Calculated properties

Q: What does PET-OMat-S (machine-learned potential) give for Ca₅S₄Se (#12)?
A: The bulk modulus is 52 GPa.

Task: estimate the SevenNet-0 (machine-learned potential) result for CoPt2NiSi2 (R3m) (remark: doubtful: it relaxed to a cell whose proportions differ from the given one's by over 8%).
Answer: bulk modulus 170 GPa

Task: estimate the DFT-PBEsol result for In₂Al₅As₄P₃ (#160).
Answer: bulk modulus 72 GPa

Task: estimate the DFT-HSE06 result for Nb₂MoAu (#225) (remark: doubtful: the cell is unstable against strain in DFT).
Answer: bulk modulus 215 GPa

Task: estimate the DFT-PBEsol result for K₂SCl₄I₂ (#87).
Answer: bulk modulus 12 GPa

Q: What does DFT-PBEsol give for MgLaSn (#129)?
A: The bulk modulus is 56 GPa.

Q: What does MACE-MPA-0 (machine-learned potential) give for NaAl₂BiO₆ (#146)?
A: The bulk modulus is 145 GPa.

Q: What does PET-OMat-S (machine-learned potential) give for NaAgPbSnCl₆ (#146)?
A: The bulk modulus is 19 GPa.

Q: What does PET-OMat-S (machine-learned potential) give for CGeSi4 (Cm)?
A: The bulk modulus is 105 GPa.

Task: estimate the DFT-PBEsol result for Ti4ZrV3C4 (R3m).
Answer: bulk modulus 158 GPa

Task: estimate the DFT-PBEsol result for YLuH₄ (#123) (m/n superlattice, m = 1, n = 1).
Answer: bulk modulus 93 GPa

Q: What does DFT-r2SCAN give for Sc₄Ru₃Ir (#229)?
A: The bulk modulus is 159 GPa.

Q: What does PET-OMAD-S (machine-learned potential) give for Sr2PtPd (Fm-3m)?
A: The bulk modulus is 54 GPa.

Q: What does PET-MAD-S 1.6 (machine-learned potential) give for Sn₂Se₅ (#12)?
A: The bulk modulus is 12 GPa.

Task: estimate the DFT-PBEsol result for YZrTi2P2 (I4mm).
Answer: bulk modulus 132 GPa

Q: What does DFT-PBEsol give for ZnGa₂SnN₄ (#25)?
A: The bulk modulus is 162 GPa.

Task: estimate the MACE-MPA-0 (machine-learned potential) result for BaCu2Si2N (I4/mmm).
Answer: bulk modulus 81 GPa

Q: What does DFT-PBEsol give for Ti₃Ge₂Si₄ (#21)?
A: The bulk modulus is 145 GPa.

Q: What does DFT-HSE06 give for Mn₂InGa (#123)?
A: The bulk modulus is 67 GPa.

Task: estimate the PET-MAD-S 1.6 (machine-learned potential) result for Nb₆MoW₅ (#44).
Answer: bulk modulus 168 GPa

Q: What does PET-OMat-S (machine-learned potential) give for ZrTi₂Co₆Sn₃ (#71)?
A: The bulk modulus is 150 GPa.

Task: estimate the DFT-PBEsol result for NaBr3 (P-1) (remark: doubtful: it relaxed to a cell whose proportions differ from the given one's by over 8%).
Answer: bulk modulus 8 GPa

Task: estimate the PET-OMAD-S (machine-learned potential) result for In2GaAs2P (Cm).
Answer: bulk modulus 60 GPa

Task: estimate the r2SCAN+rVV10 result for Zr₃STe₅ (#156).
Answer: bulk modulus 28 GPa

Q: What does PET-OMat-S (machine-learned potential) give for Sr₂Ni₃ (#164)?
A: The bulk modulus is 45 GPa.

Q: What does SevenNet-0 (machine-learned potential) give for NaRhF6 (R-3) (remark: doubtful: it relaxed to a cell whose proportions differ from the given one's by over 8%)?
A: The bulk modulus is 7 GPa.

Q: What does DFT-PBEsol give for Li₂HfWO₆ (#148)?
A: The bulk modulus is 140 GPa.

Q: What does SevenNet-l3i5 (machine-learned potential) give for Sn₃NO₄F₃ (#146)?
A: The bulk modulus is 10 GPa.

Q: What does MACE-MPA-0 (machine-learned potential) give for PbGeSi₆ (#8)?
A: The bulk modulus is 72 GPa.

Task: estimate the DFT-PBEsol result for PbSbO2I (Cmcm).
Answer: bulk modulus 48 GPa

Task: estimate the MACE-MPA-0 (machine-learned potential) result for Ca2MgSnN (P4/mmm).
Answer: bulk modulus 50 GPa

Task: estimate the GFN1-xTB (tight binding) result for B4N2AsP (Pm).
Answer: bulk modulus 217 GPa